Computed values

Compound, Case, Method, Remark, Result
amorphous HfO2 with 6.7 OH per 100 Å² of surface, "reaction Hf(NMe2)4 → HfC8H24N4(H)* (in which the surface's O-H bond parts, with what it took from the surface in brackets; Hf(NMe2)4 = tetrakis(dimethylamido)hafnium) at a full inhibitor layer of (3-aminopropyl)triethoxysilane (bound by APTES + H* → SiC7H18NO2* + C2H6O; 1.7 per nm²), less one molecule per cell,, 1.19 nm² cell", HSE06-D3(BJ)//r2SCAN+rVV10, "not checked against measurements; from a constrained structure, not a true saddle; one patch of a glass that a learned potential made; the reference layer relaxed to a lower form", transition-state energy (relative to the separated reactants) -1.18 eV; activation barrier (from the adsorbed state) 0.34 eV
clean (111) surface of copper, "reaction Ru(tmm)(CO)3 → Ru(CO)3* + tmm* (Ru(tmm)(CO)3 = tricarbonyl(trimethylenemethane)ruthenium) at a full inhibitor layer of p-toluidine (bound by toluidine → C7H8N* + ½ H2; 4.0 per nm²), 1.48 nm² cell, gas at 10 Pa", transition-state theory on rev-vdW-DF2//r2SCAN+rVV10, "not checked against measurements; a surface atom is drawn up, over an unknown barrier; from a constrained structure, not a true saddle; its electronic state is in doubt; the final products' energy is unknown; with estimated vibrations", "log10 of the net rate per site in s⁻¹, ignoring competing reactions (150 °C) -41.7; log10 of the net rate per site in s⁻¹, ignoring competing reactions (250 °C) -33.8; log10 of the net rate per site in s⁻¹, ignoring competing reactions (350 °C) -28.4"
clean (110) surface of tungsten, "reaction [C4H7O]* + Mo(cht)(CO)3 → [C4H7O]Mo(cht)(CO)2* + CO (Mo(cht)(CO)3 = tricarbonyl(cycloheptatriene)molybdenum) at a full inhibitor layer of butanal (bound by butanal → C4H7O* + ½ H2; 4.0 per nm²), 1.48 nm² cell, gas at 10 Pa", transition-state theory on optB88-vdW//r2SCAN+rVV10, not checked against measurements; a spectator ligand has slipped on or left its metal; an unconfirmed saddle; the top may be a constrained point on the way into the layer; with estimated vibrations, log10 of the rate constant of the reaction from the adsorbed state in s⁻¹ (250 °C) -12.6
bare Ru(0001), "reaction Hf(NMe2)4 → C8H23HfN4* + H* (by C-H scission; Hf(NMe2)4 = tetrakis(dimethylamido)hafnium) at a full inhibitor layer of butyltrihydroxysilane (bound by Si(nBu)(OH)3 → SiC4H11O3* + ½ H2; 5.1 per nm²), less one molecule per cell,, 1.57 nm² cell, gas at 10 Pa", transition-state theory on rev-vdW-DF2//r2SCAN+rVV10, "not checked against measurements; from a constrained structure, not a true saddle; the reference layer relaxed to a lower form; with estimated vibrations", log10 of the rate constant of the reaction from the adsorbed state in s⁻¹ (250 °C) -16.9
bare TiN(100) surface, "reaction C4H10O3P* + H2 → BuPO3H2 + H* at a full inhibitor layer of butylphosphonic acid (bound by BuPO3H2 → PC4H10O3* + ½ H2; 5.6 per nm²), 1.78 nm² cell", optB88-vdW//r2SCAN+rVV10, r2SCAN+rVV10 missed its lab check on layers' densities and losses; a higher saddle may lie on the way, transition-state energy (relative to the separated reactants) 2.65 eV; largest barrier from a minimum on the path itself 1.43 eV
(110) face of silicon in which every outermost atom carries one hydrogen atom, "reaction Si-H* + Ru(tmm)(CO)3 → Si-Ru(CO)3(tmm·H)* (Ru(tmm)(CO)3 = tricarbonyl(trimethylenemethane)ruthenium), 1.25 nm² cell", ωB97M-V//r2SCAN+rVV10, not checked against measurements, reaction energy (from the separated reactants to the adsorbed products) 0.18 eV
amorphous SiO2 with 4.1 OH per nm², "tricarbonyl(trimethylenemethane)ruthenium adsorbed on a full inhibitor layer of octylphosphonic acid (bound by OctPO3H2 + OH* → PC8H18O3* + H2O; 4.1 per nm²), less one molecule per cell,, 1.45 nm² cell", transition-state theory on r2SCAN+rVV10, not checked against measurements; one patch of a glass that a learned potential made; the reference layer relaxed to a lower form; the slab has a lower form; with estimated vibrations, log10 of the rate constant of molecular desorption in s⁻¹ (150 °C) 12.2